Simulation summary

At the PBEsol level, Si: silicon with 1 As and 1 B added, and 1 Si removed, in charge state −1, structure e645d1 shows a ΔE vs. initial structure of -0.85 eV.